DFT results

amorphous SiO₂ with 4.1 OH/nm², reaction [C4H7O2]* + Hf(NMe2)4 → NMe2* + [C4H7O2]Hf(NMe2)3 (Hf(NMe2)4 = tetrakis(dimethylamido)hafnium) at a full inhibitor layer of butanoic acid (bound by nPrCOOH + OH* → C4H7O2* + H2O; 3.4 per nm²), less one molecule per cell,, supercell area of 1.45 nm²; r2SCAN+rVV10 (remark: an unconfirmed saddle; one patch of a glass that a learned potential made; the slab has a lower form); Bader charge of the reacting Si atom at the transition state: 3.30 e; Bader charge of the reacting O atom at the transition state: -1.32 e; Bader charge of the reacting Hf atom at the transition state: 2.47 e; Bader charge of the reacting N atom at the transition state: -1.23 e
amorphous Si₃N₄ surface with 4.3 NH₂ nm⁻² and 4.3 NH nm⁻², reaction WF6 → WF5* + F* (opening one of the surface's Si-N bonds), supercell area of 1.16 nm²; r2SCAN+rVV10 (remark: an unconfirmed saddle; one patch of a glass that a learned potential made; the slab has a lower form); Bader charge of the reacting Si atom at the transition state: 3.20 e; Bader charge of the reacting N atom at the transition state: -1.73 e; Bader charge of the reacting W atom at the transition state: 3.34 e; Bader charge of the reacting F atom at the transition state: -0.83 e